Simulation summary

Calculations on rock-salt SiC (space group Fm-3m) with PBE+D4 yield a near-Fermi-level density of states (DOS, window half-width ≈ 0.2 eV) of 0.130 states/eV per atom and an energy relative to the Cm phase of -172.2 meV/atom.
Calculations on B2 CoAl with r²SCAN yield a near-Fermi-level density of states (DOS, window half-width ≈ 0.2 eV) of 0.358 states/eV per atom and a ⟨v_F⟩ of 3.265 10⁵ m/s.
With rVV10, we obtain for AuO2 (space group #136) a near-Fermi-level density of states (DOS, window half-width ≈ 0.2 eV) of 0.329 states/eV per atom.
With r²SCAN, we obtain for W2ZrSi2 (space group #139) a near-Fermi-level density of states (DOS, window half-width ≈ 0.2 eV) of 0.727 states/eV per atom.